First-principles data

According to the Bethe-Salpeter equation (on r²SCAN's bands), PbCs₂F₆ (No. 186) (gap: HSE06) has a binding energy of the lowest singlet exciton by the Bethe-Salpeter equation of 2.823 eV, a height of the first bright exciton above the lowest singlet of 489 meV, a total oscillator strength of the first bright exciton of 0.45 per nm³, a best-polarised oscillator strength of the first bright exciton of 1.3 per nm³ and a height of the lowest singlet exciton above the lowest triplet of 689.7 meV.
According to GGA-PBE, SrGa2SiSe6 (P1) has a density of 4.38 g/cm³, an energy above competing phases of 43 meV/atom and a cohesive energy of 3.55 eV/atom.
According to PBE0, Mn2FeAsO6 (R3) has a volume of 10.5 Å³/atom.
According to r²SCAN, Mn₂EuKO₆ (No. 123) has a formation energy of -2.31 eV/atom.